Computed values

Task: estimate the PBE0-D3(BJ)/SMD//B3LYP-D4 result for the aqueous oxidation of the Si-Si bond of SiF-Si at a corner of a ten-atom cage cut from silicon and capped with H, as on a (111) face (a cluster model of silicon) by HO2⁻ (3 further explicit waters, etchant at 1 mol/L, multistep oxidation) (remark: this method missed its lab check).
Answer: overall free-energy barrier ΔG‡ (25 °C, largest climb from the reactants or any earlier minimum, even an off-pathway one) 61.4 kJ mol⁻¹ and log10 of the Eyring rate constant per bond (s⁻¹) at 25 °C and 1 M etchant 2.0

Task: estimate the LC-ωPBE-D3(BJ)/SMD//B3LYP-D4 result for H₃PO₄-assisted hydrolysis of the Si–O bond in the SiO₂ cluster model Si(OH)₃-OSiH₃ in aqueous solution (with 3 extra explicit water molecules and 1 M etchant, via an associative route) (remark: this method missed its lab check).
Answer: ΔG‡ at 25 °C (maximum rise in G from the reactants or any prior minimum) 83.2 kJ mol⁻¹ and log10 of the Eyring rate constant per bond (s⁻¹) at 25 °C and 1 M etchant -1.8

Task: estimate the ωB97M-V/C-PCM//B3LYP-D4 result for the In–O bond-breaking reaction in the etching of In₂O₃ by aqueous HF₂⁻ with NH₄⁺, modeled by the In(OH)₂(H₂O)-OIn(OH)₂(H₂O) cluster (with 3 extra waters treated explicitly, 1 mol L⁻¹ preassembled etchant, metal first coordinates the incoming group) (remark: this method missed its lab check; rough, as its top isn't a saddle; the metal has fewer neighbors than in many solids, so may react far more easily than its film; the metal may hold too few waters; ωB97M-V's barriers on metals are below measured ones; forms with a further bridge, which can be much lower, were left out).
Answer: ΔG‡ at 25 °C (maximum rise in G from the reactants or any prior minimum) 58.7 kJ mol⁻¹ and log10(k_Eyring/s⁻¹) per bond at 25 °C with 1 mol/L pre-associated etchant 2.5

Task: estimate the r2SCAN-D4/SMD//B3LYP-D4 result for Si–C bond cleavage in the SiC or SiCO cluster model Si(OH)₃-C(SiH₃)₃ by HF in aqueous solution (with 3 extra explicit water molecules and 1 M etchant, via an associative route) (remark: this method missed its lab check; rough, as its top isn't a saddle).
Answer: ΔG‡ at 25 °C (maximum rise in G from the reactants or any prior minimum) 91.5 kJ mol⁻¹ and log10 of the Eyring rate constant per bond (s⁻¹) at 25 °C and 1 M etchant -3.2

Task: estimate the r2SCAN-D4/SMD//B3LYP-D4 result for aqueous-phase Si–N bond cleavage by H2O in the silicon nitride model cluster SiF₃-N(SiH₃)₂ (associative mechanism in pure water, 3 extra explicit H2O, alternative to the lowest-energy path found) (remark: this method missed its lab check; ωB97M-V's Si-N barriers are far below those from measured etch rates).
Answer: ΔG‡ at 25 °C (maximum rise in G from the reactants or any prior minimum) 30.6 kJ mol⁻¹

Task: estimate the PBE0-D3(BJ)/SMD//B3LYP-D4 result for the aqueous cleavage of the Ge-S bond of Ge(OH)3-SGeH3 (a cluster model of sulfur-passivated germanium) by H3PO4 (3 additional explicit water molecules, 1 M etchant, associative pathway, not the lowest path found) (remark: this method missed its lab check).
Answer: ΔG‡ at 25 °C (maximum rise in G from the reactants or any prior minimum) 73.7 kJ mol⁻¹

Task: estimate the LC-ωPBE-D3(BJ)/SMD//B3LYP-D4 result for the aqueous cleavage of the In-O bond of In(OH)2(H2O)-OSn(OH)3 (a cluster model of an oxide of In, Ga, Zn or Sn, such as IGZO or ITO) by HF with H3O⁺ (with 3 extra waters treated explicitly, 1 mol L⁻¹ preassembled etchant, metal first coordinates the incoming group) (remark: this method missed its lab check; the metal has fewer neighbors than in many solids, so may react far more easily than its film; the metal may hold too few waters; ωB97M-V's barriers on metals are below measured ones; forms with a further bridge, which can be much lower, were left out).
Answer: ΔG‡ at 25 °C (maximum rise in G from the reactants or any prior minimum) 50.4 kJ mol⁻¹ and log10(k_Eyring/s⁻¹) per bond at 25 °C with 1 mol/L pre-associated etchant 4.0

Q: What does r2SCAN-D4/SMD//B3LYP-D4 give for Si–O scission by HF(aq) in SiF₃-OPO(OH)₂ (PSG cluster model) (with 3 extra explicit water molecules and 1 M etchant, via an associative route) (remark: this method missed its lab check)?
A: The ΔG‡ at 25 °C (maximum rise in G from the reactants or any prior minimum) is 36.4 kJ mol⁻¹ and the log10 of the Eyring rate constant per bond (s⁻¹) at 25 °C and 1 M etchant is 6.4.

Q: What does DLPNO-CCSD(T)/CBS//B3LYP-D4 plus ωB97M-V/SMD solvation give for the aqueous cleavage of the Si-C bond of Si(OH)3-CH3 (a cluster model of a low-k organosilicate) by NH2O⁻ (3 further explicit waters, etchant at 1 mol/L, associative path) (remark: this method missed its lab check; B3LYP-D4 and ωB97M-V disagree, so the saddle may be misplaced)?
A: The ΔG‡ at 25 °C (maximum rise in G from the reactants or any prior minimum) is 138.9 kJ mol⁻¹ and the log10 of the Eyring rate constant per bond (s⁻¹) at 25 °C and 1 M etchant is -11.5.

Task: estimate the ωB97M-V/SMD//B3LYP-D4 result for the aqueous oxidation of the Si-H bond of Si(OH)-H on an edge of a ten-atom cage cut from silicon and capped with H, as on a (100) face (a cluster model of silicon) by peracetic acid (etchant conc. 1 M, 3 added explicit waters, alternate to the lowest path located, single-step oxidation mechanism) (remark: this method missed its lab check; probably too high, as this functional overestimates saddles with a long O-O bond).
Answer: ΔG‡ at 25 °C (maximum rise in G from the reactants or any prior minimum) 125.5 kJ mol⁻¹

Task: estimate the PBE0-D3(BJ)/SMD//B3LYP-D4 result for the aqueous hydrolysis of the silicon model compound Si(OH)₃-SiH₃ at the Si-Si bond (model with 3 extra explicit waters, reacting associatively in pure water) (remark: this method missed its lab check).
Answer: ΔG‡ at 25 °C (maximum rise in G from the reactants or any prior minimum) 94.2 kJ mol⁻¹ and decadic logarithm of the Eyring–Polanyi rate per bond in s⁻¹ at 25 °C in neat water -3.7

Task: estimate the r2SCAN-D4/SMD//B3LYP-D4 result for Si–O bond cleavage in Si(OSiH₃)₂(OH)-OH (a cluster model of SiO₂) by HF together with H₃O⁺ in aqueous solution (reactants plus 3 explicit H2O, preformed etchant complex conc. 1 M, associative mechanism, alt. to lowest path found) (remark: this method missed its lab check).
Answer: ΔG‡ at 25 °C (maximum rise in G from the reactants or any prior minimum) 65.5 kJ mol⁻¹

Task: estimate the LC-ωPBE-D3(BJ)/SMD//B3LYP-D4 result for the aqueous cleavage of the Si-N bond of Si(NH2)(OH)2-N(SiH3)2 (a cluster model of silicon nitride) by F⁻ (3 further explicit waters, etchant at 1 mol/L, associative path) (remark: this method missed its lab check; ωB97M-V's Si-N barriers are far below those from measured etch rates).
Answer: ΔG‡ at 25 °C (maximum rise in G from the reactants or any prior minimum) 93.2 kJ mol⁻¹ and log10 of the Eyring rate constant per bond (s⁻¹) at 25 °C and 1 M etchant -3.5

Task: estimate the r2SCAN-D4/SMD//B3LYP-D4 result for the reaction of F⁻(aq) with the low-k SiOCH model cluster Si(OSiH₃)₂(CH₃)-OSiH₃ that breaks the Si–O bond (with 3 extra explicit water molecules and 1 M etchant, via an associative route) (remark: this method missed its lab check).
Answer: ΔG‡ at 25 °C (maximum rise in G from the reactants or any prior minimum) 74.7 kJ mol⁻¹ and log10 of the Eyring rate constant per bond (s⁻¹) at 25 °C and 1 M etchant -0.3

Task: estimate the ωB97M-V/C-PCM//B3LYP-D4 result for the aqueous cleavage of the Si-Si bond of Si(SiH3)(PH2)(OH)-SiH3 (a cluster model of silicon with phosphorus) by HF (3 further explicit waters, etchant at 1 mol/L, an alternative to the lowest path found, associative path) (remark: this method missed its lab check).
Answer: ΔG‡ at 25 °C (maximum rise in G from the reactants or any prior minimum) 107.0 kJ mol⁻¹

Task: estimate the LC-ωPBE-D3(BJ)/SMD//B3LYP-D4 result for the aqueous cleavage of the Si-N bond of SiH2(NH2)-NHSiH3 (a cluster model of hydrogen-rich nitride or polysilazane) by HF2⁻ (3 further explicit waters, etchant at 1 mol/L, associative path) (remark: this method missed its lab check; probably overstates the barrier, as another protonated group would leave first; ωB97M-V's Si-N barriers are far below those from measured etch rates).
Answer: ΔG‡ at 25 °C (maximum rise in G from the reactants or any prior minimum) 46.3 kJ mol⁻¹ and log10 of the Eyring rate constant per bond (s⁻¹) at 25 °C and 1 M etchant 4.7